An arsenic substitutional on oxygen in tetragonal BaCu2O2 [I41/amd, #141] (1 out of 12) was studied in r2SCAN+D4, where its substitutional energy equals 3.9 eV.
A hafnium substitutional on titanium in orthorhombic TiSi3C4 [Amm2, #38] (1 out of 6) was studied in DFT-r2SCAN, where its substitutional energy equals 0.7 eV.
A sodium substitutional on tantalum in L12 TaRh3 [Pm-3m, #221] (1 out of 8) was studied in DFT (LDA) (remark: doubtful: it includes the strain energy of another functional's geometry), where its substitutional energy equals 3.8 eV.
Within DFT-r2SCAN, Ti substituting for Sc in ScCuZrSe4 [Imma] (1 in 4) is found to have a substitutional energy of 1.6 eV.
Within DFT-HSE06, Ag substituting for Sr (8-fold site) in Sr3Sn2O7 [Cmcm] (1 in 6) (remark: doubtful: it includes the strain energy of another functional's geometry) is found to have a substitutional energy of 7.4 eV.
Si substituting for Bi in Ti3Bi [Pm-3n] (1 in 8) was studied in SCAN (remark: doubtful: it includes the strain energy of another functional's geometry), where its substitutional energy equals -1.0 eV.
Within BLYP, an iridium substitutional on cobalt in monoclinic Co2NiAgAl4 [C2/m, #12] (1 out of 8) (remark: doubtful: it includes the strain energy of another functional's geometry) is found to have a substitutional energy of -0.8 eV.
Within r2SCAN+SOC, Cu substituting for Ag (next to 3 Ga and 6 Sc) in ScAgGa [P31m] (1 in 9) (remark: doubtful: it includes the strain energy of another functional's geometry) is found to have a substitutional energy of -0.2 eV.
A sulfur substitutional on arsenic in orthorhombic K2SiAs2 [Ibam, #72] (1 out of 12) was studied in DFT-HSE06, where its substitutional energy equals 0.2 eV.
A tellurium substitutional on chlorine in tetragonal Rb2GeCl4Br2 [I4/mmm, #139] (1 out of 16) was studied in vdW-DF2 (remark: doubtful: it includes the strain energy of another functional's geometry), where its substitutional energy equals 2.6 eV.
Within DFT-HSE06, Zr substituting for Ta in Ti3Ta2NbRu6 [P-3m1] (1 in 8) is found to have a substitutional energy of -0.8 eV.
Within DFT-PBEsol, Cd substituting for Al (site 1 of 3) in Sr2MgIn3Al4 [P-4m2] (1 in 16) is found to have a substitutional energy of -0.3 eV.
A silicon substitutional on arsenic in triclinic La6As2P3Se [P-1, #2] (1 out of 6) was studied in DFT (LDA) (remark: doubtful: it includes the strain energy of another functional's geometry), where its substitutional energy equals 2.3 eV.
Within DFT-r2SCAN, an iron substitutional on platinum in FeSi-type PtAl (1 out of 16) (remark: doubtful: it includes the strain energy of another functional's geometry) is found to have a substitutional energy of 2.2 eV.
A vanadium substitutional on aluminum (site 1 of 3) in orthorhombic TiAl2 [Cmmm, #65] (1 out of 24) was studied in MACE-MPA-0 (machine-learned potential), where its substitutional energy equals 0.7 eV.
A hafnium substitutional on copper in wurtz-stannite Cu2CdSiS4 (1 out of 8) was studied in DFT-r2SCAN, where its substitutional energy equals 1.7 eV.
A carbon substitutional on sulfur (site 1 of 3) in orthorhombic germanium disulphide [Fdd2, #43] (1 out of 24) was studied in DFT (LDA) (remark: doubtful: it includes the strain energy of another functional's geometry), where its substitutional energy equals 5.5 eV.
Cd substituting for Sn (4-fold site) in Ba2Pd4Sn3Bi [P-4m2] (1 in 9) was studied in DFT-r2SCAN, where its substitutional energy equals 0.3 eV.
A niobium substitutional on tantalum in hexagonal TaMnGe [P-62m, #189] (1 out of 9) was studied in DFT-PBEsol (remark: doubtful), where its substitutional energy equals -0.7 eV.
Fe substituting for Ir in TiIrCoAl [F-43m] (1 in 8) was studied in r2SCAN+rVV10 (remark: doubtful: it includes the strain energy of another functional's geometry), where its substitutional energy equals 1.8 eV.
A silicon substitutional on arsenic (site 1 of 2) in monoclinic Al8P3As2Sb3 [Cm, #8] (1 out of 4) was studied in DFT-HSE06, where its substitutional energy equals 2.2 eV.
Within DFT-r2SCAN, a rubidium substitutional on cesium in tetragonal Cs2MgSnTe4 [I-42m, #121] (1 out of 8) is found to have a substitutional energy of 0.1 eV.
A platinum substitutional on aluminum in cubic Mn2CoAl [F-43m, #216] (1 out of 8) was studied in PET-OMat-S (machine-learned potential), where its substitutional energy equals 1.6 eV.
Within DFT-r2SCAN, Zr substituting for Ba (14-fold site) in Ba2Mg3Si4 [P-1] (1 in 8) is found to have a substitutional energy of 2.4 eV.
A germanium substitutional on aluminum (13-fold site) in monoclinic Rh2CuAl8 [C2/m, #12] (1 out of 24) was studied in DFT-HSE06 (remark: doubtful: it includes the strain energy of another functional's geometry), where its substitutional energy equals 0.4 eV.
Within DFT (LDA), Cd substituting for Cu in CuF3 [Im-3] (1 in 8) (remark: doubtful: it includes the strain energy of another functional's geometry) is found to have a substitutional energy of -0.9 eV.
Within r2SCAN+rVV10, Co substituting for Pd in SrPd4In [F-43m] (1 in 16) is found to have a substitutional energy of 0.9 eV.
Within DFT-PBEsol, Pd substituting for Au in AuCu2Zn [I4/mmm] (1 in 8) is found to have a substitutional energy of -0.4 eV.
Within MACE-MPA-0 (machine-learned potential), an indium substitutional on zinc in hexagonal KZnSb [P-6m2, #187] (1 out of 8) is found to have a substitutional energy of 0.6 eV.
Within SOGGA, C substituting for Zn in wurtzite ZnS [P63mc] (1 in 24) (remark: doubtful: it includes the strain energy of another functional's geometry) is found to have a substitutional energy of 6.0 eV.
Within DFT-PBEsol, a hafnium substitutional on scandium in tetragonal ScZrRh2 [P4/mmm, #123] (1 out of 8) is found to have a substitutional energy of 0.3 eV.
A nickel substitutional on gold (site 3 of 3) in orthorhombic Pd2Au5Zn [Pbam, #55] (1 out of 20) was studied in DFT-HSE06, where its substitutional energy equals 0.7 eV.